{"compound": "monoclinic hafnia", "space_group": "No. 14", "system": "lanthanum replacing hafnium, charge +2, spin 3/2, about C1 symmetry, nucleus: O with 2 Hf at 2.05 to 2.22 Å, 1 O at 2.31 Å and 1 La at 2.35 Å, 5.96 Å from the atom with the most spin, mean of 2 alike", "method": "r²SCAN on HSE06 geometries", "remark": "a lower, rearranged state exists; in a test radical the isotropic part was over 25% off the all-electron value", "isotropic part of the ¹⁷O hyperfine tensor [MHz]": -26.5, "anisotropic part b of the ¹⁷O hyperfine interaction (A∥ = a_iso + 2b) [MHz]": -25.2}
{"compound": "α-quartz SiO2", "space_group": "P3221", "system": "N on O's site next to Sn on Si's site, charge 0, spin 1/2, about C1 symmetry, nucleus: O with 1 Si at 1.60 Å and 1 Sn at 1.92 Å, 3.12 Å from the atom with the most spin", "method": "DFT-HSE06", "isotropic part of the ¹⁷O hyperfine tensor [MHz]": -4.04, "anisotropic part b of the ¹⁷O hyperfine interaction (A∥ = a_iso + 2b) [MHz]": -1.89, "nuclear quadrupole coupling constant of ¹⁷O [MHz]": -5.73, "quadrupolar asymmetry parameter η_Q": 0.49, "net spin within the atom's Voronoi cell [electrons]": 0.010, "s-orbital spin population in the atom's PAW sphere [electrons]": 0.001}
{"compound": "sapphire (aluminum oxide)", "system": "iron replacing aluminum, charge -2, spin 3/2, about C3 symmetry, nucleus: O with 3 Al at 1.77 to 1.87 Å and 1 Fe at 2.02 Å, 2.02 Å from the atom with the most spin, mean of 3 alike", "method": "r²SCAN on HSE06 geometries", "remark": "in a test radical the isotropic part was over 25% off the all-electron value", "isotropic part of the ¹⁷O hyperfine tensor [MHz]": -7.58, "anisotropic part b of the ¹⁷O hyperfine interaction (A∥ = a_iso + 2b) [MHz]": -1.61}
{"compound": "zincite (zinc(II) oxide)", "system": "arsenic replacing zinc, charge +2, spin 1/2, about C3v symmetry, nucleus: O with 4 Zn at 1.96 to 2.03 Å, 3.1 Å from the atom with the most spin", "method": "PBEsol on HSE06 geometries", "remark": "this charge is never the stable one", "isotropic part of the ¹⁷O hyperfine tensor [MHz]": -10.4, "anisotropic part b of the ¹⁷O hyperfine interaction (A∥ = a_iso + 2b) [MHz]": -2.23, "nuclear quadrupole coupling constant of ¹⁷O [MHz]": 0.36, "net spin within the atom's Voronoi cell [electrons]": 0.016}